Calculated properties

Task: estimate the r2SCAN result for P-4m2 InAlP2 doped with 1.4×10²¹ cm⁻³ Zn (12.5% of the Al sites) (non-SOC calculation, ordered alloy host at its undoped r2SCAN lattice constants, periodic neutral impurity array) (remark: the same calculation in HSE06 missed its lab check).
Answer: optical effective mass (undoped host with as many holes in rigid bands) 0.694 m_e and unscreened plasma energy (undoped host with as many holes in rigid bands) 1.64 eV

Task: estimate the LAK on r2SCAN geometries result for heavily tellurium-doped AlP (F-43m, 1.5×10²¹ dopant atoms/cm³ on 6.25% of the phosphorus sites) (periodic dopants in charge state q = 0, undoped lattice parameters from r2SCAN, w/o SOC) (remark: the same calculation in HSE06 missed its lab check).
Answer: optical effective mass (undoped host with as many electrons in rigid bands) 0.484 m_e and unscreened plasma energy (undoped host with as many electrons in rigid bands) 2.08 eV

Task: estimate the LAK on r2SCAN+rVV10 geometries result for substitutionally doped 2H-WSe2 (P63/mmc, Cl on Se, site fraction 6.25%, N_Cl = 2.0×10²¹ cm⁻³) (periodically doped bulk layered solid, neutral dopants, cell held at the pristine r2SCAN+rVV10 size and shape, no spin-orbit interaction) (remark: the same calculation in HSE06 missed its lab check; the sampled k-points may miss some valleys).
Answer: optical effective mass (undoped host with as many electrons in jellium) 0.628 m_e and unscreened plasma energy (undoped host with as many electrons in jellium) 2.10 eV

Q: What does TASK on r2SCAN geometries give for F-43m BAs containing 5.7×10²⁰ cm⁻³ of Sn_B defects (1.56% of B sites) (periodic dopants in charge state q = 0, undoped lattice parameters from r2SCAN, w/o SOC) (remark: the same calculation in HSE06 missed its lab check)?
A: The optical effective mass (undoped host with as many electrons in rigid bands) is 0.312 m_e and the unscreened plasma energy (undoped host with as many electrons in rigid bands) is 1.59 eV.